the (001) PdAg2 surface (Pnma) (slab thickness = 13.6 Å) was studied in DFT (r2SCAN), where its average nearest-neighbor distance equals 2.760 Å, its slab thickness between the outermost nuclei equals 11.73 Å and its shortest interatomic distance equals 2.701 Å.
Within hybrid DFT (HSE06), the (100) MgTl2SiSe4 surface (I-42m) (slab thickness = 7.9 Å) is found to have an average nearest-neighbor distance of 2.553 Å, a slab thickness between the outermost nuclei of 6.657 Å and a shortest interatomic distance of 2.260 Å.
A (101) film of Ta3WMn2 (about 12 Å thick ({310} on the underlying cubic axes), with Fe for the outermost Mn) was studied in DFT (PBEsol), where its average nearest-neighbor distance equals 2.586 Å, its geometric thickness (center to center of the outermost atoms) equals 10.44 Å and its first-neighbor distance from a substitutional site to the film's host atoms equals 2.478 Å.
the (001) Sr3Si2As4 surface (C2/c) (slab thickness = 9.3 Å) was studied in DFT (r2SCAN), where its average nearest-neighbor distance equals 2.591 Å, its slab thickness between the outermost nuclei equals 6.543 Å and its shortest interatomic distance equals 2.266 Å.